DFT results

DFT-r2SCAN run on Sc4GeN3 (P63/mmc) finished: bulk modulus = 162 GPa